Simulation summary

At the HSE06 on r2SCAN geometries level, an O atom (bonded to 2 In and 1 Zn; 3.74 Å from the defect) at an O vacancy (charge 0; the missing O was bonded to 1 In, 2 Ga and 1 Zn; nearest metals Ga at 1.5 Å, Ga at 1.7 Å, Zn at 2.2 Å, In at 2.4 Å and Ga at 3.5 Å) in InGaZnO4 (amorphous) (remark: such values missed their lab check; a learned potential made the glass) shows a C_Q (e²qQ/h) of ¹⁷O of 4.97 MHz.